DFT results

Task: estimate the HLE17 result for neutral sulfur on the selenium site (site 3 of 4) in Sn2PtS2Se4 (P3m1) (calculated in a cell of 63 atoms).
Answer: computed largest eigenvalue gap in the neighborhood of the Fermi level 0.423 eV and computed electronic gap between occupied and empty levels 0.423 eV

Task: estimate the AM05 result for MgRuO4 (P2/c).
Answer: DOS within ~0.4 eV of E_F 0.616 states/eV per atom